Simulation summary

With r2SCAN, we obtain for monoclinic HgAgPS4 (#7) a formation energy from the elements of -0.27 eV per atom.